ordered ZnSiSb0.5As1.5 in C2
functional: r2SCAN+rVV10
bulk modulus: 73 GPa

MgCa2P2 in Cmc21
functional: r2SCAN
bulk modulus: 53 GPa

VTa2O6 in P42/mnm
functional: r2SCAN+U+rVV10
bulk modulus: 212 GPa

Al5Ba3 in P63/mmc
functional: r2SCAN
bulk modulus: 33 GPa

ThFe4Al8 in I4/mmm
functional: r2SCAN
bulk modulus: 118 GPa

ZnCu2GeSe2S2 in C2
functional: r2SCAN
bulk modulus: 75 GPa

C15 Pt2Ca
functional: PBEsol
bulk modulus: 152 GPa

A15 IrMo3
functional: r2SCAN
bulk modulus: 299 GPa

CaNdTe2 in P4/nmm
functional: r2SCAN
bulk modulus: 50 GPa

ZnSr3O in Pm-3m
functional: r2SCAN
bulk modulus: 37 GPa

orthorhombic platinum monogermanide
functional: PBEsol
bulk modulus: 168 GPa

Au3Ca7 in Pbca
functional: r2SCAN
bulk modulus: 33 GPa